r²SCAN gives O6 Sb1 Y1 Yb2 (P2$_{1}$/c) a states at Fermi level with spin-orbit coupling of 0.80 per eV per atom.
r²SCAN gives Ca3 Pt3 Zn1 (Cmcm) a states at Fermi level with spin-orbit coupling of 0.35 per eV per atom and a cohesive energy with spin-orbit coupling of 4.23 eV/atom.
r2SCAN+rVV10 predicts that ordered LaSb$_{0.5}$P$_{0.5}$ (P4/mmm) has a states at Fermi level with spin-orbit coupling of 0.04 per eV per atom.
r²SCAN gives Pt5 Sc3 (Cmmm) a states at Fermi level with spin-orbit coupling of 0.46 per eV per atom and a cohesive energy with spin-orbit coupling of 5.90 eV/atom.
r²SCAN gives La2Ir4SnSb3 (P-4m2) a states at Fermi level with spin-orbit coupling of 0.59 per eV per atom.
r²SCAN gives Ba2MgPd4Sn3 (P-4m2) a states at Fermi level with spin-orbit coupling of 0.60 per eV per atom.
r2SCAN+rVV10 predicts that Cs2AmS3 (C2/m) has a states at Fermi level with spin-orbit coupling of 0.47 per eV per atom.
r²SCAN gives La2MnPt3Sb4 (P-4m2) a states at Fermi level with spin-orbit coupling of 0.31 per eV per atom.
r2SCAN+rVV10 gives Ba4SnBi4 (P42/nmc) a states at Fermi level with spin-orbit coupling of 0.13 per eV per atom.
r²SCAN gives Al1 Ir1 Rh1 Ti1 (F$\bar{4}$3m) a states at Fermi level with spin-orbit coupling of 0.52 per eV per atom and a cohesive energy with spin-orbit coupling of 6.02 eV/atom.
r²SCAN gives Au1 Gd1 Ge1 (P6$_{3}$mc) a states at Fermi level with spin-orbit coupling of 0.13 per eV per atom.
r²SCAN predicts that U2Ir2In (P4/mbm) has a states at Fermi level with spin-orbit coupling of 1.13 per eV per atom.
r²SCAN gives Ag5AuSn2 (Pbam) a states at Fermi level with spin-orbit coupling of 0.33 per eV per atom.
r²SCAN predicts that As2 Ni7 Sb2 Zn1 (I4/mmm) has a states at Fermi level with spin-orbit coupling of 0.61 per eV per atom.
r²SCAN predicts that In1 Ir6 Ti5 (Cmmm) has a states at Fermi level with spin-orbit coupling of 0.57 per eV per atom.
r²SCAN predicts that Ti2IrCu (Cmcm) has a states at Fermi level with spin-orbit coupling of 0.55 per eV per atom and a cohesive energy with spin-orbit coupling of 5.47 eV/atom.
r²SCAN predicts that Ge1 Ir1 Tm1 (Pnma) has a states at Fermi level with spin-orbit coupling of 0.30 per eV per atom.
r2SCAN+rVV10 gives RaTeSe2 (Pm) a states at Fermi level with spin-orbit coupling of 0.05 per eV per atom.
r²SCAN gives Al2 Au1 Ir1 Ti2 (P$\bar{6}$m2) a states at Fermi level with spin-orbit coupling of 0.44 per eV per atom.
r²SCAN gives Ag2 Au1 Mg4 (R$\bar{3}$m) a states at Fermi level with spin-orbit coupling of 0.25 per eV per atom.
r²SCAN predicts that Ir1 La2 Ni3 (R$\bar{3}$m) has a states at Fermi level with spin-orbit coupling of 0.73 per eV per atom and a cohesive energy with spin-orbit coupling of 5.05 eV/atom.
r²SCAN predicts that Au7 In3 (P$\bar{3}$c1) has a states at Fermi level with spin-orbit coupling of 0.24 per eV per atom.
r²SCAN gives YMg2Sn2 (P4/mmm) a states at Fermi level with spin-orbit coupling of 0.35 per eV per atom.
r²SCAN predicts that Al1 Cu2 Pt2 Ti2 Zn1 (P$\bar{4}$m2) has a states at Fermi level with spin-orbit coupling of 0.66 per eV per atom and a cohesive energy with spin-orbit coupling of 4.72 eV/atom.
r²SCAN gives Au1 La3 Mg3 Pd2 (P$\bar{6}$2m) a states at Fermi level with spin-orbit coupling of 0.67 per eV per atom.
r²SCAN predicts that Ca4 In1 Sn2 (R$\bar{3}$m) has a states at Fermi level with spin-orbit coupling of 0.51 per eV per atom.
r²SCAN predicts that Bi1 Cu1 In1 (F$\bar{4}$3m) has a states at Fermi level with spin-orbit coupling of 0.44 per eV per atom.
r²SCAN predicts that Fe5PdPt6 (Cmmm) has a states at Fermi level with spin-orbit coupling of 0.55 per eV per atom.
r²SCAN predicts that Mg2Ni3Ir (R-3m) has a states at Fermi level with spin-orbit coupling of 0.75 per eV per atom and a cohesive energy with spin-orbit coupling of 4.15 eV/atom.
r²SCAN predicts that Cr1 Mn1 W1 (Imma) has a states at Fermi level with spin-orbit coupling of 0.96 per eV per atom and a cohesive energy with spin-orbit coupling of 4.57 eV/atom.
r2SCAN+rVV10 gives Se3 Si1 Te4 Y8 (R$\bar{3}$m) a states at Fermi level with spin-orbit coupling of 0.40 per eV per atom.
r²SCAN predicts that Bi1 K1 O3 Rb1 (C2/c) has a states at Fermi level with spin-orbit coupling of 0.17 per eV per atom.